* Mn4SSe2Te (space group Pmm2, orthorhombic), under 2 GPa: GGA-PBEsol lattice parameter along the a axis 4.008 angstrom, cell parameter along the b axis 8.140 angstrom, c-axis lattice parameter 5.716 angstrom, D_calc 4.785 g/cc, avg. NN distance r_NN 2.421 angstrom, ⟨d⟩ from the Mn site to its 4 NNs 2.481 angstrom
* Ga2GeO5 (space group Pnnm, orthorhombic), under 20 GPa: r2SCAN meta-GGA lattice parameter along the a axis 7.632 angstrom, cell parameter along the b axis 8.019 angstrom, c-axis lattice parameter 5.743 angstrom, D_calc 5.520 g/cc, avg. NN distance r_NN 1.769 angstrom, shortest bond length from Ga to its first coordination sphere 1.831 angstrom; vs observed: Ga2GeO5 (Pnnm) at ambient pressure: density = 4.98 g/cm³